Simulation summary

PBEsol run on In1 N4 Sc2 Y1 in P4mm, #99 finished: unit-cell parameter a = 3.264 angstrom, c lattice constant = 9.288 angstrom, theoretical density = 5.868 g/cm^3, mean nearest-neighbor separation = 2.223 angstrom, minimum distance from Y to its nearest neighbors = 2.314 angstrom, d_max from Y to its first coordination shell = 2.424 angstrom